Simulation summary

Q: What does optPBE-vdW give for the (111) face of Ni$_{8}$N (Fm-3m) (16.4 Å thick film)?
A: The near-Fermi-level density of states (DOS, window half-width ≈ 0.2 eV) is 1.467 states/eV per atom, the spin polarisation in the vicinity of the Fermi level is -43.37 % and the largest local magnetic moment (spin contribution) is 0.675 Bohr magnetons.

Task: estimate the HSE result for In$_{2}$Ba$_{3}$Ge$_{2}$ (Immm).
Answer: near-Fermi-level density of states (DOS, window half-width ≈ 0.2 eV) 0.311 states/eV per atom

Q: What does MS-PBEl give for Ag$_{3}$AuMg (Cmcm)?
A: The near-Fermi-level density of states (DOS, window half-width ≈ 0.2 eV) is 0.291 states/eV per atom.

Task: estimate the r2SCAN+D3(BJ)-ATM result for the (110) face of ZnHf$_{3}$O (Cmcm) (6.4 Å thick film).
Answer: near-Fermi-level density of states (DOS, window half-width ≈ 0.2 eV) 0.981 states/eV per atom

Task: estimate the GGA-PBEsol result for the (101) face of Mo$_{4}$WSi$_{3}$ (I4/mcm) (10.9 Å thick film).
Answer: near-Fermi-level density of states (DOS, window half-width ≈ 0.2 eV) 0.752 states/eV per atom

Q: What does HSE give for a (110)-oriented film of GaCuNiRh (thickness of about 8 Å, with substitution of the outermost Cu by Au) (remark: doubtful)?
A: The near-Fermi-level density of states (DOS, window half-width ≈ 0.2 eV) is 0.318 states/eV per atom.

Q: What does HSE give for the (001) face of Sn$_{4}$NiPd (P2$_{1}$/c) (10.2 Å thick film)?
A: The near-Fermi-level density of states (DOS, window half-width ≈ 0.2 eV) is 0.310 states/eV per atom.

Q: What does LDA give for the (10-11) surface of AlB2-type TiB2 (P6/mmm) (6.1 Å film)?
A: The near-Fermi-level density of states (DOS, window half-width ≈ 0.2 eV) is 0.360 states/eV per atom.

Task: estimate the LDA result for the (001) face of Sn$_{6}$Ni$_{4}$Y (I-42m) (9.3 Å thick film).
Answer: near-Fermi-level density of states (DOS, window half-width ≈ 0.2 eV) 0.609 states/eV per atom

Task: estimate the optB88-vdW result for the (100) face of VNbB (I4/mmm) (8.2 Å thick film).
Answer: near-Fermi-level density of states (DOS, window half-width ≈ 0.2 eV) 0.771 states/eV per atom

Q: What does HSE give for the (010) face of Ag$_{6}$La$_{5}$Sr (Cmmm) (8.0 Å thick film)?
A: The near-Fermi-level density of states (DOS, window half-width ≈ 0.2 eV) is 0.851 states/eV per atom.

Q: What does GGA-PBEsol give for the (100) surface of CaScTaIr2 (I-4m2) (6.5 Å film)?
A: The near-Fermi-level density of states (DOS, window half-width ≈ 0.2 eV) is 1.010 states/eV per atom.